Computed values

In experiments on Ti (P63/mmc), the mean surface energy is 1.7 J/m². With GGA-PBEsol, we obtain for the (110) facet of Ti (space group No. 225) (4.3 Å film) a surface energy of 2.1 J/m2.
With GGA-PBE, we obtain for the (010) surface of AuCuIn8 (space group C222) (6.1 Å film) a surface energy of 0.4 J/m2.
Calculations on the (110) facet of MnFe₂Co (space group No. 99) (8.0 Å film) with r²SCAN (remark: doubtful: it includes the strain energy of another functional's geometry) yield a surface energy of 2.2 J/m2.
With GGA-PBE, we obtain for the (001) surface of Rh (space group Fm-3m) (5.7 Å film) a surface energy of 2.3 J/m2.
With MACE-MPA-0 (machine-learned potential), we obtain for the (110) facet of OsRuAs₄ (space group No. 10) (10.6 Å film) a surface energy of 1.2 J/m2.
Calculations on the (010) facet of ordered AlAs₀.₂₅Sb₀.₇₅ (space group No. 8) (4.3 Å film) with LDA (remark: doubtful: it includes the strain energy of another functional's geometry) yield a surface energy of 0.6 J/m2.
With GGA-PBE, we obtain for the (101) facet of MnSi₂ (space group No. 140) (3.6 Å film) (remark: doubtful) a surface energy of 1.6 J/m2.
With MACE-MPA-0 (machine-learned potential), we obtain for the (001) facet of ZnSnO₃ (space group No. 12) (7.7 Å film) a surface energy of 0.8 J/m2.
With r²SCAN+rVV10, we obtain for the (001) facet of Co₃B (space group No. 62) (6.5 Å film) (remark: doubtful: it includes the strain energy of another functional's geometry) a surface energy of 3.0 J/m2.
With RPBE+D3, we obtain for the (11-20) surface of Li4Mg2AuGa (space group R3m) (11.5 Å film) (remark: doubtful: it includes the strain energy of another functional's geometry) a surface energy of 1.1 J/m2.
With MACE-MPA-0 (machine-learned potential), we obtain for the (010) facet of HfWO₄ (space group No. 65) (6.9 Å film) a surface energy of 0.9 J/m2.
With rev-vdW-DF2, we obtain for the (110) facet of fluorite-type Al₂Cu (space group No. 225) (10.1 Å film) (remark: doubtful: it includes the strain energy of another functional's geometry) a surface energy of 1.4 J/m2.